With ωB97X-D3(BJ), we obtain for the transition state of the gas-phase ligand exchange Hf(N(CH3)2)3Cp + AlH3 → HfH(N(CH3)2)3 + AlH2Cp (singlet path, step 1 of 2) a r_Al–C (bond formed during the reaction) of 2.19 Å and a Mayer bond order of the Al–C bond formed in the reaction of 0.53.
Calculations on the saddle point for the gas-phase Al(CH₃)₂Cl + SiH₂I₂ → Al(CH₃)ClI + SiH₂ICH₃ ligand-exchange reaction (on the singlet surface) with ωB97X-D3(BJ) yield a bond-breaking Al···C distance of 2.04 Å, an Al-C Mayer bond order (breaking bond) of 0.69, a bond-breaking Si···I distance of 2.70 Å, a Si-I Mayer bond order (breaking bond) of 0.68, an interatomic distance R(Al-I) of the incipient bond of 2.59 Å and a MBO of the forming Al–I bond of 0.68.
Calculations on the pre-reaction complex of the gas-phase ligand exchange Ti(CH₃)Cl₃ + AlCl₃ → TiCl₄ + Al(CH₃)Cl₂ (singlet state) with ωB97X-D3(BJ) yield a r_Al–C (bond formed during the reaction) of 4.00 Å and a Mayer bond order of the Al–C bond formed in the reaction of 0.00.